## a free-standing (001) film of 6 cation layers cut from monoclinic (P21/c) Hf0.5Zr0.5O2, Hf and Zr in alternate planes, with 1 × (O added as a peroxide) on each face per 27 Å² cell
r²SCAN+rVV10 results
remark: not checked against measurements
mean bond length of peroxide O bound to 2 cations (at the face with the lower vacuum level): 2.21 Å
mean Bader charge of peroxide O bound to 2 cations (at the face with the lower vacuum level): -0.68 e

## amorphous SiOₓ with x = 1.75 (modelled as Si40O70), one H2 molecule
transition-state theory on rev-vdW-DF2 on r²SCAN+rVV10 geometries results
remark: not checked against measurements; the glass is a bond-switching model; uncertain by an order of magnitude or more; a real film may be far more permeable
log10 of the permeability in mol/(m s Pa) (dilute gas, 25 °C, median over 5 cells): -22.1
log10 of the permeability in mol/(m s Pa) (dilute gas, 200 °C, median over 5 cells): -18.7
log10 of the permeability in mol/(m s Pa) (dilute gas, 400 °C, median over 5 cells): -16.9
log10 of the permeability in mol/(m s Pa) (dilute gas, 900 °C, median over 5 cells): -15.0

## the aqueous cleavage of the Si-H bond of SiH(SiH3)2-H (a cluster model of silicon) by water, 3 further explicit waters, in pure water, associative path
DLPNO-CCSD(T)/CBS//B3LYP-D4 plus ωB97M-V/SMD solvation results
remark: this method missed its lab check; in ωB97M-V/SMD it lies below a neighboring minimum, so is no barrier from that side
Gibbs energy of the first transition state relative to the separated reactants (Si-O forms and 2 H transfers, 25 °C): 139.8 kJ/mol

## amorphous SiO2 with 4.1 OH/nm², reaction butanal → C4H8O* (in which the surface's O-Si bond parts), slab cell with a surface area of 1.45 nm²
HSE06-D3(BJ)//r²SCAN+rVV10 results
remark: r2SCAN+rVV10 missed its lab check on barriers; one patch of a glass that a learned potential made; the slab has a lower form
activation barrier (from the adsorbed state): 2.03 eV
transition-state energy (relative to the separated reactants): 0.79 eV